Computed values

TiSnS<sub>2</sub>Se<sub>2</sub> [C2/m] was studied in rVV10, where its electronic density of states near the Fermi level (within about 0.2 eV) equals 0.265 states/eV per atom.
SrCaFeGeO<sub>6</sub> [P4<sub>2</sub>/mmc] was studied in PET-OMat-S (machine-learned potential), where its polycrystalline shear modulus in the Voigt-Reuss-Hill approximation equals 87.94 GPa, its VRH Young's modulus equals 215.2 GPa, its frequency of the highest optical mode at Γ in the computed cell equals 722.0 1/cm, its relative energy E<sub>rel</sub> (reference: F-43m ordering) equals -1.623 meV/atom, its Hill-averaged Poisson ratio equals 0.224 and its speed of sound (longitudinal, polycrystalline) equals 6.982 km/s.
SeBr<sub>3</sub> [Cm] (cell parameters taken from TeBr<sub>3</sub>) was studied in r²SCAN+D3(BJ) (remark: doubtful), where its directionally averaged hole effective mass (harmonic mean) equals 3.054 m0.
Within GGA-PBEsol, Sc<sub>5</sub>Ta<sub>4</sub>S [I4/mmm] is found to have an average volume per atom of 20.3 A^3/atom.